When orthorhombic Cs₂GeF₂BrCl₃ (No. 42) is calculated with HSE06 hybrid DFT (remark: doubtful: the cell and its end members may not have kept one structure), the excess enthalpy over a mechanical mixture of I4/mmm Cs₂GeF₂Cl₄ and I4/mmm Cs₂GeF₂Br₄ is 1.982 meV/atom.